Computed values

Crystal; System; Theory; Remark; Core-level Zr 3d5/2 binding energy (from the vacuum level of the adsorbate-free surface, calibrated to one measured line) [eV]
hydroxyl-covered monoclinic ZrO2(-111) with a bridging OH density of 4.5 × 10¹⁴ cm⁻²; "Zr atom (in C7H12NOZr; bonded to O, N and 5 C, and to 2 O of the surface) of the adsorbed product of the step O-Zr(C5H5)(NMe2)2* + H2O → O-Zr(C5H5)(NMe2)(OH)* + HNMe2 (earlier: ZrCp(NMe2)3 binds at O-H and loses NMe2 as HNMe2), adsorbed at a surface density of 0.75 × 10¹⁴ per cm²"; PBEsol ΔSCF on r2SCAN+rVV10 geometries; "its lab check passed, but had no case like this; its calibration, in a metal, may not carry over; the product may have lower forms; less sure for a transition metal in a compound"; 185.61